Calculations on Na on Al's site in AlSb (space group F-43m) (charge -2, no free-carrier scattering, 1e20 defects/cm³) with PBEsol (partly with r²SCAN force constants) + T-matrix and Boltzmann transport (remark: the same calculation in r2SCAN missed its lab check on dopants that give free carriers; the defect's scattering is probably a little low; rough, as an atom is too loosely held to be harmonic) yield an average defect scattering rate of 0.5 THz phonons from the force-constant difference alone of 1.2 ns⁻¹, an average defect scattering rate of 1 THz phonons from the force-constant difference alone of 44 ns⁻¹, an average defect scattering rate of 1.5 THz phonons from the force-constant difference alone of 110 ns⁻¹, an average defect scattering rate of 2 THz phonons from the force-constant difference alone of 77 ns⁻¹ and an average defect scattering rate of 3 THz phonons from the force-constant difference alone of 83 ns⁻¹.

Calculations on Zr on Si's site next to Zr on Si's site in alpha-quartz SiO2 (space group P3221) (in its lowest form at each charge) with DD-r²SCAN (remark: the supercell may bias an open shell's anisotropy; depends on the cell's size; not checked against measurements) yield a biaxial strain coefficient of the formation energy ((001) plane, tensile strain positive) in charge state +1, Fermi energy at the valence-band maximum of -107 meV/%, a dE_f/dε for uniaxial stress ∥ [100] (ε > 0 in tension, q = +1, EF = E_VBM, min. over orientations) of -93 meV/% and a max. dE_f/dε over orientations (uniaxial stress ∥ [100], tensile ε > 0, q = +1, EF = E_VBM) of -4 meV/%.

Calculations on the band of the scissor of GeH2 bonded to Ge (mixed with the scissor of GeH2 bonded to Ge and Si; one mode per cell) at the reacting site after the step Ge2H6(g) → Ge2H5* + H* (at neighbouring atoms of two dimers in one row (bare Si and bare Si)) on pristine Si(001)(2×1) (A_cell = 2.4 nm²) with DFT (PBEsol) (remark: not checked against measurements; the product may have lower forms) yield an out-of-plane IR intensity per cell of 2.5 km/mol.

With RPBE//rev-vdW-DF2, we obtain for SiHCl₂ on CoSi₂(111), Si-terminated, precovered with iPr-dad (0.7 nm⁻²) (1.49 nm² cell, iPr-dad: 1,4-diisopropyl-1,4-diazabutadiene) (remark: the same calculation in rev-vdW-DF2 missed its lab check on clean surfaces; the clean surface's cell may differ in width) an E_ads − E_ads(clean surface), positive if weaker of -0.12 eV.

With harmonic transition-state theory on optB88-vdW//rev-vdW-DF2, we obtain for the reaction Rh(EtCp)(cod)* → Rh(EtCp)* + cod* on Rh(211) precovered with 11.2 H per nm² (1.78 nm² cell, cod: 1,5-cyclooctadiene) (remark: the same calculation in rev-vdW-DF2 missed its lab check on clean surfaces' barriers; an adsorbate's ring lies on the surface, and has nearly left its metal; the barrier may be too high, as the path starts above the reactants' lowest state; a lower path, on which other bonds change too, may exist; DFT didn't follow the whole path; may be too fast, as any rise to the separated fragments isn't counted) a log10 of the forward rate constant in s⁻¹ at 200 °C of -3.5, a log10 of the forward rate constant in s⁻¹ at 300 °C of -0.6 and a log10 of the forward rate constant in s⁻¹ at 400 °C of 1.4.

With RPBE//rev-vdW-DF2, we obtain for Ti(CH3CH(CH3)O)4 adsorbed on Si-terminated C54-TiSi2(111) precovered with 2.8 CH3CH(CH3)O per nm² (lateral cell area: 1.82 nm²) (remark: the same calculation in rev-vdW-DF2 missed its lab check on clean surfaces; the surface itself rearranges; the search may have missed a lower arrangement of the layer) a surface binding energy of the adsorbate, Eb (negative if bound) of 0.97 eV.

Calculations on a missing gallium atom next to a substitutional silicon impurity at the gallium site in wurtzite GaN (charge -1, C1 symmetry, local vibrational mode: the 4th highest of 6 found about its light atoms, in a phonon gap) with r2SCAN meta-GGA (remark: the defect has a further local mode, which wasn't calculated) yield an angle of the mode eigenvector to the crystallographic c axis at the defect's silicon atom of 77 degrees.

With HSE06 at r²SCAN's lattice, we obtain for Ca on Ga's site next to Si on Ga's site in β-Ga2O3 (space group C2/m) (charge 0, at a 6-fold site of Ga and a 4-fold site of Ga, C1 symmetry) a mean Si–O distance (defect Si to 4 O neighbours) of 1.640 Å.